First-principles data

Formula & Symmetry & Case & Theory & Remark & Result \\
\hline
Zn2InAsSe2 & P3m1 & - & r2SCAN+rVV10 & - & elastic shear modulus 28 GPa; elastic modulus (E) 73 GPa \\
2H-NbS2 & P63/mmc & - & r2SCAN+rVV10 & - & maximum local moment m_max 0.42 μB; saturation magnetic polarisation J_s 0.00 T; energy change from FM to the most stable non-FM ordering -5 meV per magnetic atom \\
O6SrTa3 & Immm & - & r²SCAN & - & ΔE_f -2.90 eV per atom \\
As2SeTe2 & P21/c & temperature: 600, bands: hse06, carriers: electrons, doping: 19 & strained cells' levels (r2SCAN, without spin-orbit coupling) & - & electron deformation potential 1.2 eV \\
MgNiO2 & P4/mmm & temperature: 300 & Boltzmann equation in the hybrid HSE06 & without scattering by spins & average κ_L at 300 K (HSE06, BTE) 42.81 W/m·K; smallest principal value of the lattice thermal conductivity tensor at 300 K (HSE06) 40.0 W/m·K; lattice thermal conductivity anisotropy ratio κ_max/κ_min at 300 K (BTE, HSE06) 1.11 \\
BF3 & Cmc21 & - & r2SCAN+rVV10 & - & ΔE_f -3.01 eV per atom \\
SiO2 & C2/m & gap: HSE06, wavelength: 589, thickness: 500 & r²SCAN & - & calculated Kane energy parameter of the lowest vertical band-to-band transition 0.00 eV \\
Be7Ni & Fm-3m & - & r²SCAN & - & ΔE_f -0.10 eV per atom \\
AlBe15C8 & F-43m & spin-orbit: if heavy & r²SCAN & - & electrical resistivity of a square nanowire 8 nm wide at 300 K (r2SCAN, with any SOC correction) 26.6 uOhm cm \\
AsBeInTe & P3m1 & temperature: 300 & Boltzmann equation in PET-MAD, on a structure that the potential relaxed and DFT didn't & - & direction-averaged lattice thermal conductivity at 300 K from the phonon BTE with a machine-learning interatomic potential 17.48 W/m·K; largest principal value of the lattice thermal conductivity tensor at 300 K (machine learning interatomic potential, phonon BTE) 19.33 W/m·K; MLIP-BTE phonon thermal conductivity at 300 K, minimised over all directions 13.78 W/m·K; lattice thermal conductivity anisotropy ratio κ_max/κ_min at 300 K (BTE, machine-learned potential) 1.40; isotopically pure mean κ_L at 300 K (MLIP, BTE) 18.06 W/m·K; average fractional linewidth Γ/ω at T = 300 K from the phonon BTE with an ML potential 0.80 % \\
ordered Mg0.5Hg0.5O & R-3m & - & an independent-particle absorption spectrum (r2SCAN, shifted to HSE06's gap) & - & calculated optical absorption edge minus bandgap 0.72 eV; birefringence Δn at 589 nm 0.409; real refractive index (589 nm) 2.32 \\
S4SiTl4 (010) surface & Cc & - & r²SCAN & - & specific surface energy 0.16 J m-2 \\
GaO6Sc3 & R-3 & - & r²SCAN & - & K_0 190 GPa \\
Mg2ZrH6 & P-3m1 & no spin & r²SCAN & - & cell volume per atom 8.9 Å^3/atom \\
Ag2B4O7 & Fdd2 & temperature: 300 & Boltzmann equation in r2SCAN & - & average lattice thermal conductivity at 300 K from the Boltzmann transport equation with r2SCAN 0.96 W/m·K; minimum over directions of the lattice thermal conductivity κ_l at 300 K from r2SCAN Boltzmann transport 0.65 W/m·K; κ_L anisotropy (max/min) at 300 K from the r²SCAN phonon BTE 1.84; mean relative phonon linewidth at 300 K (r2SCAN) 7.5 %; relative coherence contribution to the lattice thermal conductivity at 300 K (r2SCAN) 65 % \\
CMoN3NbTa2 & P3m1 & - & r²SCAN & - & K_0 348 GPa \\